Crystal	Space group	System	Functional	Transition level ε(1+/0) measured from the VBM [eV]	Transition level ε(1+/0) measured down from the CBM [eV]
HgSe4Zn3	Pmn21	Zn-site Al, 2a position with (x, y, z) = (0, 0.83, 0.49)	hybrid DFT (HSE06)	1.68	0.01